[HSE06] Li2PbF6 (P-31m), (11-20) surface, 5.0 Å film: electron affinity (EA) = 5.6 eV
[BEEF-vdW] AcTlI (actinium thallium iodide), two-dimensional (2D) nanosheet: electron affinity (EA) = 3.7 eV
[rev-vdW-DF2] ZrSnSe4 (zirconium tin selenide) (P2/c, monoclinic), two-dimensional (2D) nanosheet, 2 layers: electron affinity (EA) = 5.8 eV
[optB88-vdW] Ge6SiC(010) surface (Cm, monoclinic), 3.8 Å film: electron affinity (EA) = 4.0 eV
[PBEsol] Ca2BeN2 (I4/mmm), (100) surface, 3.5 Å film: electron affinity (EA) = 1.4 eV
[HISS] chalcopyrite CuBSe2(110) surface (I-42d, tetragonal), 5.6 Å film: electron affinity (EA) = 4.1 eV
[vdW-DF-cx] HfTiSe4 (hafnium titanium selenide) (Imma, orthorhombic), (110) facet, 12.9 Å film: electron affinity (EA) = 5.3 eV
[r2SCAN] LiCdPSe4(100) surface (I-4, tetragonal), 12.4 Å film: electron affinity (EA) = 3.9 eV
[HSE06] ZrTi2GeO8 (Cmm2), (100) surface, 9.7 Å film: electron affinity (EA) = 5.5 eV
[HISS+SOC] ScAgSe2 (scandium silver selenide) (P2_12_12_1, orthorhombic), (100) facet, 6.0 Å film: electron affinity (EA) = 3.7 eV
[rev-vdW-DF2] CsAu2P (cesium gold phosphide) (Cmcm, orthorhombic), (010) facet, 21.6 Å film: electron affinity (EA) = 2.5 eV
[HSE06] La2AuP2O(110) surface (C2/m, monoclinic), 11.9 Å film: electron affinity (EA) = 2.2 eV
[HSE06] zinc monoxide(100) surface (Pnma, orthorhombic), 19.8 Å film: electron affinity (EA) = 4.2 eV [experimental value: ZnO (P63mc): electron affinity = 4.5 eV]
[EV93] In5As2Sb3(010) surface (Cm, monoclinic), 6.7 Å film: electron affinity (EA) = 3.9 eV
[HSE06] TiSn4Se10 (titanium tin selenide), two-dimensional (2D) nanosheet: electron affinity (EA) = 5.5 eV
[HSE06] BaCa2Br6 (P-31m), (11-20) surface, 14.7 Å film: electron affinity (EA) = 2.3 eV